Simulation summary

r²SCAN run on NbAu2 (P6/mmm), (0001) surface, ending in Nb over 2 Au finished: work function Φ = 3.77 eV